Simulation summary

Mn3Cr3Ge2 [R32]; r2SCAN+rVV10; computed bandgap energy: 0.00 eV
InScAl2N4 [P3m1]; HSE03; computed bandgap energy: 2.47 eV